crystal; space group; case; theory; remark; result
clean anatase TiO₂(101) surface; -; "C atom (bonded to 3 H and N; one of 6 alike) of intact adsorbed SiH(NMe2)3, coverage 0.86 per nm²"; r2SCAN ΔSCF on r2SCAN+rVV10 geometries; "not checked against measurements; at best metastable, as a reacted form is lower"; "C 1s BE shift relative to C coordinated to 3 H and one N in tris(dimethylamino)silane (TDMAS) vapor -0.28 eV; C 1s BE shift (initial-state only, vs. C bound to 3 H and N in (Me2N)3SiH gas) 1.08 eV; relaxation contribution to the C 1s BE shift relative to C bonded to 3 H and N in the free SiH(NMe2)3 molecule -1.36 eV"
a-InGaZnO (In:Ga:Zn = 2:3:1); -; "In atom (bonded to 6 O; to 5 O without the defect; 2.96 Å from the defect) at interstitial H (charge -1; as a hydroxyl; nearest metals Ga at 2.5 Å, In at 2.7 Å, In at 2.8 Å, In at 3.0 Å and Ga at 3.0 Å)"; HSE06 on r2SCAN geometries; "such values missed their lab check, which had only other elements; a learned potential made the glass; it may ionize in a larger cell; metals trap two of the electrons, and in HSE06 such forms are almost never as stable as charge +1; the sign means little, as η is near 1"; ¹¹⁵In quadrupolar coupling constant C_Q -171 MHz
hexagonal lanthanum oxide; No. 164; nickel incorporated on the lanthanum sublattice, charge -1, spin 1, about C3v symmetry, nucleus: La with 7 O at 2.33 to 2.80 Å, 3.32 Å from the atom with the most spin, mean of 3 alike; HSE; "hardly checked against measurements for such a metal; the isotropic part lacks core polarization"; "A_iso(¹³⁹La) -1.19 MHz; anisotropic ¹³⁹La hyperfine coupling constant b (A∥ = a + 2b) 0.22 MHz"
GaAlSb₂; No. 115; zinc incorporated on the gallium sublattice, an ordered alloy, with the pure elements as reservoirs; rev-vdW-DF2 with HSE06 band edges; not checked against measurements; "E_form (E_F at midgap) 0.22 eV; ground-state defect charge for E_F − E_V = E_g/2 -1 e"
c-boron nitride; -; carbon incorporated on the nitrogen sublattice next to silicon incorporated on the boron sublattice, in its lowest form at each charge; HSE; "a charge isn't stable at this strain; not checked against measurements"; "variation in defect formation energy with Fermi level at the top of the valence band, charge state +1, isotropic volume change of +1.5% -311 meV; strain-induced change in formation energy of the defect in charge state +1 with the Fermi level at the valence band maximum, most favourable orientation, (001) biaxial strain of -2% 706 meV; strain-induced change in formation energy of the defect in charge state +1 with the Fermi level at the valence band maximum, most favourable orientation, (001) biaxial strain of +2% -519 meV; change in defect formation energy at -1% strain under uniaxial stress along [110] for charge state +1, most favorable orientation, Fermi level at the VBM 179 meV; change in defect formation energy at +1% strain under uniaxial stress along [110] for charge state +1, most favorable orientation, Fermi level at the VBM -140 meV"
W2C; P-31m; dissolved Be, rich limits set by the pure elements or spontaneous vacancies, ignoring other compounds; RPBE on r2SCAN geometries; the same calculation in r2SCAN missed its lab check; "equilibrium activation energy for diffusion by the W vacancy mechanism, relative to its most stable site (W-rich limit) 3.69 eV; C-rich equilibrium activation enthalpy of diffusion via V_W, with its most stable site as the zero of energy 3.64 eV"
V_O with added Cl near the a-La₂O₃/a-SiO₂ interface; -; 0.5 Å into the amorphous La2O3 from interface 1; HSE; "one site in one model; not checked against measurements"; "defect passivation energy, Cl₂ molecule reference, mid-gap Fermi level of amorphous La₂O₃ (negative = energy released) -2.39 eV; passivation energy relative to HCl less 1/2 H₂, E_F at midgap of amorphous La₂O₃ (negative if exothermic) -1.41 eV"
CF₄ adsorbed on the clean Ti(0001) surface; -; coverage 0.84 per nm², intact; r2SCAN+rVV10; "the program warned about an electronic state; the slab's magnetism is unchecked; the slab's magnetism is probably much exaggerated"; "adsorption-induced work function change -0.10 eV; absolute value of the Hirshfeld magnetic moment on the adsorbate 0.07 μ_B"
solid Tl(C12H28NP2S2) (C12H28NP2S2 has SMILES CC(C)P(=S)(N=P([S-])(C(C)C)C(C)C)C(C)C); -; molecular crystal, space group P-1, 2 formula units per primitive cell; r2SCAN+rVV10//rev-vdW-DF2; the same calculation in rev-vdW-DF2 missed its lab check on differences between like compounds; "E_sub (no ZPE or thermal corrections) 156.3 kJ/mol; enthalpy change on sublimation at 298 K 152.9 kJ/mol"
aluminum phosphide; No. 216; zinc on the aluminum sublattice at the Al-core 30° Shockley partial dislocation, Burgers vector 1/6⟨112⟩, line along ⟨110⟩, glide plane (111), core structure: glide set, with its core atoms paired along the line, one defect per 15.5 Å of line; HSE06 on r2SCAN geometries; "the same calculation in r2SCAN missed its lab check in Si; includes the potential of a charged line, which depends on the cell"; "dislocation binding energy for a Fermi level 1.21 eV above the valence band maximum, positive if attractive 1.32 eV; dislocation binding energy for a Fermi level 2.28 eV above the valence band maximum, positive if attractive -0.02 eV"
single nickel adatom on a bare RuO₂(110) surface; -; -; rev-vdW-DF2; -; "nearest-neighbor O distance at the saddle point of the minimum-barrier hop 1.91 Å; transition-state height above the clean surface's topmost atom, for the lowest-barrier hop 0.90 Å; Bader charge at the transition state of the lowest-barrier hop 0.77 e; adatom spin moment magnitude (Hirshfeld) at the lowest-barrier hopping saddle point 1.01 μ_B"
bond-breaking step HCOOH* → HCO* + OH* on Ir(211) with a pre-adsorbed (EtCp) layer of 1.6 nm⁻²; -; 1.82 nm² cell; r2SCAN+rVV10//rev-vdW-DF2; the same calculation in rev-vdW-DF2 missed its lab check on clean surfaces' barriers; "transition-state energy relative to the adsorbed reactant 0.46 eV; reverse barrier referenced to the products adsorbed separately 1.44 eV"